Computed values

crystal, space group, theory, result
Sr₂TmTaO₆, P2₁/c, harmonic phonons in HSE06 (as a correction to r2SCAN's), mean phonon frequency by HSE06 299 cm⁻¹; zero-point energy by HSE06 55.6 meV per atom; lowest phonon among the waves that double the cell (negative if imaginary) by HSE06 59 cm⁻¹; highest phonon by HSE06 821 cm⁻¹
ZrSnO4, Cmmm, harmonic phonons in HSE06 (as a correction to r2SCAN's), mean phonon frequency by HSE06 371 cm⁻¹; zero-point energy by HSE06 69.0 meV per atom; lowest frequency by HSE06 among the waves that double the primitive cell (negative if imaginary) 75 cm⁻¹; top of the phonon spectrum by HSE06 779 cm⁻¹
ordered PbZr₀.₅Ti₀.₅O₃, I4mm, harmonic phonons in HSE06 (as a correction to r2SCAN's), mean phonon frequency by HSE06 293 cm⁻¹; zero-point energy by HSE06 54.5 meV per atom; lowest phonon among the waves that double the cell (negative if imaginary) by HSE06 24 cm⁻¹; top of the phonon spectrum by HSE06 825 cm⁻¹; mean force constant of Zr by HSE06 378 N/m; mean frequency of Zr's vibrations by HSE06 229 cm⁻¹